alpha-Al2O3 [R-3c], Ga–O defect pair (Ga_Al–O_i), charge +1, spin 1/2, about C1 symmetry, nucleus: O with 3 Al at 1.87 to 1.99 Å and 1 Ga at 1.90 Å, 2.36 Å from the atom with the most spin by hybrid DFT (HSE06) => ¹⁷O principal hyperfine coupling constant (smallest in magnitude) -1.69 MHz, principal component of A(¹⁷O) with the second-largest magnitude -1.73 MHz, ¹⁷O A-tensor eigenvalue of largest magnitude -19.4 MHz, core-polarisation term of the isotropic ¹⁷O HFCC 4.49 MHz
orthorhombic HfO2 [Pca21], Ti–Zr defect pair (Ti_Hf–Zr_Hf), charge -1, spin 1/2, about C1 symmetry, nucleus: O with 1 Ti at 2.03 Å, 1 Hf at 2.11 Å and 1 Zr at 2.11 Å, 2.03 Å from the atom with the most spin by hybrid DFT (HSE06) (remark: the electron may be partly the host's own) => ¹⁷O principal hyperfine coupling constant (smallest in magnitude) 0.54 MHz, principal component of A(¹⁷O) with the second-largest magnitude 5.11 MHz, ¹⁷O A-tensor eigenvalue of largest magnitude 5.79 MHz, core-polarisation term of the isotropic ¹⁷O HFCC -0.28 MHz
quartz (SiO2) [P3221], S–Zr defect pair (S_O–Zr_Si), charge +3, spin 1/2, about C1 symmetry, nucleus: O with 2 Si at 1.59 to 1.64 Å, 3.01 Å from the atom with the most spin by hybrid DFT (HSE06) => ¹⁷O principal hyperfine coupling constant (smallest in magnitude) -3.87 MHz, principal component of A(¹⁷O) with the second-largest magnitude -4.05 MHz, ¹⁷O A-tensor eigenvalue of largest magnitude -9.48 MHz, core-polarisation term of the isotropic ¹⁷O HFCC 1.11 MHz